Computed values

* LaCu4PO [P-3m1]: r2SCAN+rVV10 cell volume per atom 14.2 Å^3/atom